DFT results

r2SCAN+rVV10 run on Sr₄SbAs₂ (I4̄2d) finished: modulus of the antimony nuclear quadrupole coupling e²Qq/h = 65.4 MHz, maximum antimony nuclear quadrupole resonance (NQR) frequency = 19.6 MHz, zz component of the As electric-field-gradient tensor in its principal axis system = -4.72 ×10²¹ V/m², EFG asymmetry parameter η at the As site = 0.58, modulus of the arsenic nuclear quadrupole coupling e²Qq/h = 35.5 MHz, maximum arsenic nuclear quadrupole resonance (NQR) frequency = 18.7 MHz
r²SCAN run on calcium zinc iridium oxide CaZnIrO₅ (C2/c) finished: modulus of the zinc nuclear quadrupole coupling e²Qq/h = 14.0 MHz, maximum zinc nuclear quadrupole resonance (NQR) frequency = 4.16 MHz